DFT results

Crystal, Space group, Case, lab value, Method, Result
CoPd, Pmma, -3% biaxial strain in the (001) plane, "unstrained CoPd (phase not stated): ordered moment 2 μB (for Co, neutron diffraction)", rMS-RPBEl, density of states within about 0.2 eV of the Fermi level 0.631 states/eV per atom; mean Fermi velocity 4.060 10⁵ m/s; spin polarisation near the Fermi level -58.45 %; largest spin moment on one atom 2.057 μB
Mo7Nb, "P4/mmm, tetragonal", +3.6% shear strain between [100] and [001], -, r²SCAN-L, density of states within about 0.2 eV of the Fermi level 0.548 states/eV per atom
In3Au2Sb2, "Fmm2, orthorhombic", at 2 GPa, -, PBEsol, density of states within about 0.2 eV of the Fermi level 0.418 states/eV per atom
NiSc5Mg4, "P4/mmm, tetragonal", +1% uniaxial strain along [001], -, r²SCAN+rVV10, "density of states within about 0.2 eV of the Fermi level 0.838 states/eV per atom; energy relative to the unstrained cell 0.260 meV/atom; uniaxial stress, positive in tension 0.400 GPa"